DFT results

[r2SCAN meta-GGA] hexagonal Ti2PtAs2 (space group #194): resistivity × MFP, worst axis = 44.6 ×10⁻¹⁶ Ω m²
[r2SCAN meta-GGA] orthorhombic ZrRuRhPt (space group #47): resistivity × MFP, worst axis = 8.27 ×10⁻¹⁶ Ω m²
[r2SCAN meta-GGA] orthorhombic W3CoB3 (space group #63): resistivity × MFP, worst axis = 25.5 ×10⁻¹⁶ Ω m²
[r2SCAN meta-GGA] hexagonal Sc2Mg2InGa (space group #187): resistivity × MFP, worst axis = 18.7 ×10⁻¹⁶ Ω m², current spin polarisation P = -12 %
[r2SCAN meta-GGA] orthorhombic La5Pd2Ge2 (space group #64): resistivity × MFP, worst axis = 38.7 ×10⁻¹⁶ Ω m²
[r2SCAN meta-GGA] orthorhombic Sr2AgZn5 (space group #63): resistivity × MFP, worst axis = 27.1 ×10⁻¹⁶ Ω m²
[r2SCAN meta-GGA] tetragonal ScMn2Al (space group #99): resistivity × MFP, worst axis = 426 ×10⁻¹⁶ Ω m²
[r2SCAN meta-GGA] tetragonal Pt7InGe2 (space group #139): resistivity × MFP, worst axis = 19.6 ×10⁻¹⁶ Ω m²
[r2SCAN meta-GGA] tetragonal Sr2Ag3Zn4Ga (space group #115): resistivity × MFP, worst axis = 25.3 ×10⁻¹⁶ Ω m²
[r2SCAN meta-GGA] shandite-type Pd3Pb2S2: resistivity × MFP, worst axis = 69.6 ×10⁻¹⁶ Ω m²
[r2SCAN meta-GGA] hexagonal CaZnGa (space group #187): resistivity × MFP, worst axis = 21.6 ×10⁻¹⁶ Ω m²
[r2SCAN meta-GGA] orthorhombic LaYPtZn (space group #38): resistivity × MFP, worst axis = 22.5 ×10⁻¹⁶ Ω m²
[r2SCAN meta-GGA] orthorhombic CrMnB3 (space group #63): resistivity × MFP, worst axis = 40.5 ×10⁻¹⁶ Ω m²
[r2SCAN meta-GGA] tetragonal VRh8 (space group #139): resistivity × MFP, worst axis = 9.24 ×10⁻¹⁶ Ω m²
[r2SCAN meta-GGA] Ba8Ir2Au (space group C2/m): resistivity × MFP, worst axis = 57.8 ×10⁻¹⁶ Ω m²
[r2SCAN meta-GGA] orthorhombic W5Rh6Pt (space group #71): resistivity × MFP, worst axis = 23.0 ×10⁻¹⁶ Ω m²
[r2SCAN meta-GGA] hexagonal Hf6BP2 (space group #189): resistivity × MFP, worst axis = 92.2 ×10⁻¹⁶ Ω m²
[r2SCAN meta-GGA] tetragonal Hf3Re2Zn (space group #123): resistivity × MFP, worst axis = 17.4 ×10⁻¹⁶ Ω m²
[r2SCAN meta-GGA] monoclinic Y3Pd4Al2 (space group #12): resistivity × MFP, worst axis = 29.0 ×10⁻¹⁶ Ω m²
[r2SCAN meta-GGA] orthorhombic V2Mo3Cr (space group #65): resistivity × MFP, worst axis = 7.98 ×10⁻¹⁶ Ω m²
[r2SCAN meta-GGA] tetragonal CuAgAu2 (space group #123): resistivity × MFP, worst axis = 10.6 ×10⁻¹⁶ Ω m²
[r2SCAN meta-GGA] trigonal BaGa2H2 (space group #164): resistivity × MFP, worst axis = 218 ×10⁻¹⁶ Ω m²
[r²SCAN+rVV10] trigonal ZrTaTe4 (space group #164): resistivity × MFP, worst axis = 183 ×10⁻¹⁶ Ω m²
[r2SCAN meta-GGA] tetragonal Ti2TaRh3 (space group #123): resistivity × MFP, worst axis = 9.07 ×10⁻¹⁶ Ω m²